Simulation summary

crystal	space group	case	functional	remark	result	experiment
SnSi7	R3	Sb substituting for Sn, 1 in 4	GGA-PBE	-	substitution energy E_sub 0.27 eV	-
Co3Ir	Pmm2	-	GGA-PBE	-	net magnetization 1.28 μ_B/atom	-
hexagonal TaSSe	P63mc	sheet, 1 monolayer	PBE+D3(BJ)	-	enthalpy of formation -0.89 eV atom⁻¹	-
hexagonal NbWO4 (niobium tungsten oxide)	P-6m2	substitutional Sb on the W site, (0001)-oriented, in-plane biaxial strain of +1.5%, 1 of 4 sites doped	PBE+D3(BJ)	-	unit cell dimension a 2.935 angstrom; lattice constant c 9.812 angstrom; mean dopant-site bond length (CN = 6) 2.248 angstrom; relative change in volume per atom 0.185 %	-
orthorhombic Ni-Cu-Ag-Al compound Ni6CuAgAl8	Cmmm	-	r²SCAN	doubtful: it includes the strain energy of another functional's geometry	mixing enthalpy with respect to Cmmm Ni3AgAl4 and Cmmm Ni3CuAl4 7.789 meV per atom	-
monoclinic ordered Hg0.25Zn0.75S	Cm	-	GGA-PBEsol	-	V/N 20.7 Å³/atom	-
Cu2Sb-type MnAlGe	P4/nmm	(100) surface, 9.6 Å film	r²SCAN	-	N(E) within ~0.2 eV of E_F 0.391 states/eV per atom; DOS spin polarization near E_F -29.54 %; maximum atom-resolved spin moment 3.211 μB	-
alpha-zirconium	P63/mmc	-	GGA-PBEsol	-	N(E) within ~0.4 eV of E_F 1.097 states/eV per atom	-
tetragonal Co2B (dicobalt boride)	I4/mcm	(101) surface, 4.8-Å-thick slab	GGA-PBEsol	-	average nearest-neighbor distance 2.041 angstrom; slab thickness d between the centres of the outermost atoms 3.502 angstrom; separation of the closest pair of atoms 2.015 angstrom	-
W (tungsten)	-	substitutional Fe, site fraction 1/32	GGA-PBEsol	-	N(E) within ~0.4 eV of E_F 0.495 states/eV per atom; DOS spin polarization near E_F 3.84 %; total spin moment m_s of the cell 2.547 μB; maximum atom-resolved spin moment 2.210 μB	-
rhombohedral Sc2YInO6 (scandium yttrium indium oxide)	R3	neutral interstitial Sc, vs. pure elements, 40 atoms/cell	SevenNet-0+D3(BJ) (machine-learned potential)	-	formation energy E_f -0.03 eV	-
monoclinic ordered In0.375Ga0.625Se	Cm	sheet, 2L	PBE+D3	doubtful	CBM depth below vacuum 4.13 eV	-
hexagonal MoAs (molybdenum monoarsenide)	P63/mmc	neutral Mo vacancy (site 1 of 2), supercell of 32 atoms	r²SCAN	-	N(E) within ~0.4 eV of E_F 0.471 states/eV per atom	-
orthorhombic ordered Sc0.5Ga0.5N(010)	Pmmn	9.0-Å-thick slab	DFT-LDA	doubtful: it includes the strain energy of another functional's geometry	surface energy per unit area 1.23 J m-2	-
monoclinic HfSn2GeO8	Pm	neutral Sn vacancy (site 1 of 2), vs. pure elements, 24 atoms/cell	GGA-PBE	doubtful	formation energy E_f 11.18 eV	-
orthorhombic Ga2AlAsSb2(010)	Imm2	8.5-Å-thick slab	GGA-PBE	-	CBM depth below vacuum 3.99 eV	-
Heusler MnCo2Si	-	-	vdW-DF2	-	N(E) within ~0.2 eV of E_F 0.286 states/eV per atom; ⟨v_F⟩ 5.438 10⁵ m/s; DOS spin polarization near E_F 99.88 %; maximum atom-resolved spin moment 2.998 μB	ordered moment = 3.6 μB (L21, for Mn)
perovskite KNiF3	Pm-3m	Ba substituting for K, 1 in 6	GGA-PBEsol	doubtful	total spin moment m_s of the cell 0.000 μB; maximum atom-resolved spin moment 1.449 μB	-
3R-AgRhO2(11-20)	-	9.3-Å-thick slab	GGA-PBE	-	surface energy per unit area 1.20 J m-2	-
MnP-type platinum silicide(010)	-	7.2-Å-thick slab	PET-OMat-S (machine-learned potential)	-	surface energy per unit area 1.39 J m-2	-
ordered Zr0.5Ti0.5Se2	-	sheet	DFT-LDA	-	N(E) within ~0.4 eV of E_F 0.207 states/eV per atom	-
monoclinic ordered In0.5Ga0.5S0.25Se0.75	Cm	sheet, 2L	PBE+D3	-	hole effective mass m_h* harmonically averaged over directions 2.333 m₀	-
rhombohedral TiHfCN	R3m	-	r²SCAN+SOC	doubtful: it includes the strain energy of another functional's geometry	enthalpy of formation -1.52 eV atom⁻¹	-
monoclinic ordered Al0.25In0.25Ga0.5P0.75As0.25	Pm	-	r²SCAN	-	bulk modulus K 80 GPa	-